Simulation summary

r²SCAN+rVV10 run on a vacancy of N at the 180° domain wall on (21-30) in wurtzite AlN, an IDB* with a kink every 2½ cells, whose step moves those kinks, at -2% biaxial strain across the polar axis, charge +1, one defect per 81 Å² of wall (remark: not checked against measurements; uncorrected for its images' field, which can attract the wall) finished: defect–domain-wall binding energy (positive = attractive) = 0.283 eV, magnitude of the defect energy difference between the two domains = 0.000 eV
HSE06 on r²SCAN+rVV10 geometries run on proton bound to oxygen at the 180-degree domain wall on (010) in polar orthorhombic (Pca21) HfO2, with the tetragonal pattern kept and the polar layers in register, charge +1, defect at (0.25, 0.75, 0.25) of the non-polar parent's cell, 3-fold O site, one defect per 53 Å² of wall (remark: not checked against measurements; the proton changes its anion as the wall passes; a lower form on the path isn't counted; uncorrected for its images' field, which can attract the wall) finished: defect–domain-wall binding energy (positive = attractive) = -0.007 eV